Computed values

Ti2Fe3Al (P4/mmm) | OFR2 (remark: doubtful: it includes the strain energy of another functional's geometry) | heat of formation: -0.40 eV/atom
cubic Cr-Os compound Cr₂Os (No. 227) | OFR2 | heat of formation: 0.02 eV/atom
rhombohedral Pb₃ZnS₂Se₂ (No. 160) | PET-MAD-S 1.6 (machine-learned potential) | heat of formation: -0.63 eV/atom
triclinic CsSiS₃ (No. 2) | SCAN+rVV10 (remark: doubtful: it includes the strain energy of another functional's geometry) | heat of formation: -1.07 eV/atom
orthorhombic iron cobalt selenide FeCoSe₃ (No. 36) | DFT (LDA) (remark: doubtful: it includes the strain energy of another functional's geometry) | heat of formation: -0.44 eV/atom
rhombohedral lead nickel oxide Pb₃NiO₄ (No. 167) | DFT (PBEsol) | heat of formation: -0.83 eV/atom
tetragonal Zn₂GePbAs₄ (No. 121) | mBEEF (remark: doubtful: it includes the strain energy of another functional's geometry) | heat of formation: -0.16 eV/atom
rhombohedral Mg-Sc-Ni compound Mg₂ScNi₉ (No. 166) | GAM (remark: doubtful: it includes the strain energy of another functional's geometry) | heat of formation: -0.06 eV/atom